First-principles data

We ran rev-vdW-DF2+SOC on TiGe [P-6m2, hexagonal] (on the lattice of SnGe) and found that its total magnetic moment per atom is 0.25 μB per atom. We ran MACE-MPA-0 (machine-learned potential) on PdAgN2 [P63/mmc] and found that its ΔH<sub>f</sub> is 1.00 eV/atom. When In2PSb [Cm] is calculated with SevenNet-l3i5 (machine-learned potential), the bulk modulus B<sub>0</sub> is 45 GPa. When NbAgCo<sub>4</sub> [F-43m, cubic] is calculated with HSE06 hybrid DFT (remark: doubtful: the run may have ended in a false, metastable or unconverged electronic or spin state), the lowest optical phonon frequency at Γ (imaginary shown as negative) is -247.9 cm-1. When Ta<sub>3</sub>NbV<sub>6</sub>Al<sub>2</sub> [R3m, rhombohedral] is calculated with DFT (PBEsol), the density of electronic states g(E) within roughly 0.4 eV on either side of the Fermi level is 1.052 states/eV per atom, the shear modulus (VRH average) is 76.56 GPa, the VRH-averaged elastic modulus E is 202.7 GPa, the frequency of the highest optical mode at Γ in the computed cell is 465.0 cm-1, the alloy formation enthalpy from the R-3m parent compounds Nb<sub>2</sub>V<sub>3</sub>Al and Ta<sub>2</sub>V<sub>3</sub>Al is 0.143 meV per atom and the isotropic Poisson ratio (VRH) is 0.324. When Pt<sub>3</sub>TeS<sub>2</sub>Se<sub>3</sub> [Cm, monoclinic] (-1% uniaxial strain along [010]) is calculated with rVV10, the calculated band-gap energy is 0.00 eV. We ran r2SCAN meta-GGA on Pt<sub>2</sub>Cu<sub>5</sub>Ni [I4/mmm, tetragonal] (-2% biaxial strain in the (100) plane) and found that its strain energy per atom is 9.653 meV per atom and its average in-plane stress (tensile positive) is -6.298 GPa. We ran DFT (PBEsol) on AgCu<sub>2</sub>In [Ama2, orthorhombic] and found that its θ<sub>D</sub> from elastic constants is 245.4 K. We ran HSE06 hybrid DFT on Ta<sub>2</sub>VC<sub>2</sub> [R-3m, rhombohedral] and found that its atomic volume is 11.7 Å³/atom. We ran r2SCAN meta-GGA on SiGe [Cm] (at 3 GPa) and found that its unit-cell parameter a is 12.87 Å, its b-axis length is 3.881 Å, its unit cell dimension c is 5.489 Å, its calculated density is 4.046 g/cm3, its mean nearest-neighbour distance is 2.355 Å and its mean Ge-site bond distance (CN = 4) is 2.396 Å. We ran HSE12s on ordered MgSb<sub>0.5</sub>As<sub>1.5</sub> [C2, monoclinic] and found that its CBM effective mass is 0.22 m_0. We ran HSE06+D3(BJ) on ordered PtS<sub>1.5</sub>Te<sub>0.5</sub> [P3m1, trigonal] (+3% biaxial strain in the (0001) plane) and found that its density of electronic states g(E) within roughly 0.2 eV on either side of the Fermi level is 0.142 states/eV per atom, its strain energy per atom is 23.19 meV per atom and its average in-plane stress (tensile positive) is 6.742 GPa. We ran HSE06 hybrid DFT on titanium dioxide [I4/mmm, tetragonal] and found that its ΔH<sub>f</sub> is -3.16 eV/atom. Experimentally, TiO2 (rutile, P42/mnm) has a formation enthalpy of -218 kcal/mol (298 K). When ZrGeSb [P4/nmm, tetragonal] (+1% uniaxial strain along [001]) is calculated with HISS (remark: without LO-TO splitting), the highest Γ-point phonon frequency is 219 cm-1. We ran DFT (PBEsol) on In<sub>2</sub>GaN<sub>3</sub> [Cmc2<sub>1</sub>, orthorhombic] and found that its lowest optical phonon frequency at Γ (imaginary shown as negative) is 68.27 cm-1, its lattice thermal conductivity at 300 K, averaged over x, y and z is 52.62 W/mK and its mean κ<sub>lat</sub> of the monoisotopic crystal at T = 300 K is 54.12 W/mK. When aluminum phosphide [P4<sub>2</sub>/mnm, tetragonal] is calculated with PET-OMat-S (machine-learned potential), the atomic volume is 21.9 Å³/atom. When Hf<sub>3</sub>TaN [Pm-3m, cubic] is calculated with SCAN, the density of electronic states g(E) within roughly 0.2 eV on either side of the Fermi level is 0.538 states/eV per atom. When TiHfSb [I4mm, tetragonal] is calculated with MACE-MPA-0 (machine-learned potential), the ΔH<sub>f</sub> is -0.42 eV/atom. We ran HSE06 hybrid DFT on PtAgCuAl3 [Pmm2] and found that its ΔH<sub>f</sub> is -0.36 eV/atom. We ran r2SCAN meta-GGA on CaAl<sub>2</sub>C<sub>2</sub> [P-3m1, trigonal] (-2.4% biaxial strain in the (0001) plane) and found that its atomic volume is 12.5 Å³/atom. When RbCdGaBr<sub>6</sub> [P312, trigonal] is calculated with PET-OMAD-S (machine-learned potential) (remark: without LO-TO splitting), the highest Γ-point phonon frequency is 199 cm-1. We ran HSE06 hybrid DFT on ZrTaRu<sub>2</sub> [P4/mmm, tetragonal] and found that its atomic volume is 16.4 Å³/atom. We ran GW (G0W0@HSE06) on ordered Ge<sub>0.75</sub>Si<sub>0.25</sub> [P3m1, trigonal] (+1% biaxial strain in the (0001) plane) and found that its calculated direct gap E<sub>g</sub>,dir is 0.791 eV. We ran HSE06 hybrid DFT on LaCuS<sub>2</sub> [P3m1, trigonal] (+2.25% shear strain between [0001] and [1-100]) and found that its lowest optical phonon frequency at Γ (imaginary shown as negative) is 43.30 cm-1. We ran r2SCAN meta-GGA on Pb<sub>4</sub>Se<sub>2</sub>STe [Cm, monoclinic] (+2% uniaxial strain along [001]) and found that its strain energy per atom is 1.128 meV per atom and its uniaxial normal stress (compression negative) is 0.571 GPa. When Ca<sub>4</sub>ZnO<sub>5</sub> [I4, tetragonal] (+3.6% shear strain between [001] and [110]) is calculated with HISS, the calculated direct gap E<sub>g</sub>,dir is 5.922 eV, the strain energy per atom is 4.161 meV per atom and the shear stress is 2.864 GPa. We ran r2SCAN meta-GGA on InGa4Al3Sb8 [R3m] and found that its atomic volume is 29.8 Å³/atom. We ran MS2 on cubic BAs [F-43m] and found that its calculated direct gap E<sub>g</sub>,dir is 3.908 eV. As measured, it has a smallest direct gap of 4.12 eV (298 K, ellipsometry). When Cu<sub>10</sub>InSn [C2/m, monoclinic] is calculated with DFT-LDA (remark: doubtful: it includes the strain energy of another functional's geometry), the ΔH<sub>f</sub> is 0.02 eV/atom. When Ag<sub>2</sub>SiSe<sub>3</sub> [C2/c, monoclinic] (on the lattice of Ag2SiS3) is calculated with HSE06 hybrid DFT, the mean nearest-neighbour distance is 2.401 Å and the mean first-shell distance at the Se site is 2.521 Å. We ran TPSS on TaCu<sub>2</sub> [I4/mmm, tetragonal] and found that its calculated band-gap energy is 0.00 eV. When PtPd2 [P-3m1] is calculated with HSE12s, the density of electronic states g(E) within roughly 0.2 eV on either side of the Fermi level is 1.260 states/eV per atom and the mean carrier speed at the Fermi energy is 3.937 10⁵ m/s.